Calculated properties

DFT (r2SCAN) run on CoAl in Pm-3m, He trapped at a vacancy of Al (remark: not checked against measurements; run without spin, though r2SCAN would give the crystal moments) finished: log10 of the vacancies per host atom needed to trap half of the He (100 °C) = -51.8, log10 of the vacancies per host atom needed to trap half of the He (400 °C) = -28.6, log10 of the vacancies per host atom needed to trap half of the He (800 °C) = -17.9
r2SCAN+rVV10 on rescaled r2SCAN geometries run on Pt in Fm-3m, He–vacancy complex (remark: not checked against measurements; run without spin, though r2SCAN would give the crystal moments) finished: log10 of the vacancies per host atom needed to trap half of the He (100 °C) = -52.2, log10 of the vacancies per host atom needed to trap half of the He (400 °C) = -28.6, log10 of the vacancies per host atom needed to trap half of the He (800 °C) = -17.7